amorphous phase of InGaZnO4 (270 K/ps quench), Ga atom (bonded to 5 O at 1.89 to 2.06 Å), defect-free, quenched sample 2 by LAK on r2SCAN geometries (remark: such values missed their lab check; a learned potential made the glass) → quadrupole coupling C_Q of ⁷¹Ga -20.9 MHz